{"compound": "cubic HfOS(1 1 1) slab", "space_group": "P213, cubic", "method": "band alignment in G0W0 (on r2SCAN's bands)", "remark": "from the mean of two faces 0.7 eV apart", "E_vac − E_VBM at the G0W0 level [eV]": 7.78, "EA (G0W0, most stable surface) [eV]": 3.43}
{"compound": "orthorhombic RuSi2", "space_group": "Cmce, orthorhombic", "method": "r²SCAN", "ρ [g/cm3]": 6.25, "decomposition energy (negative if stable) [meV atom⁻¹]": -46, "cohesive energy [eV per atom]": 5.77}